Simulation summary

At the LDA level, GeTi3O8 [P312, no. 149] (uniaxial strain ε = -1.5% along [0001]) shows an effective mass of electrons of 1.44 m0.

At the LDA level, SnCdO2 [Aem2] shows an effective mass of electrons of 1.45 m0.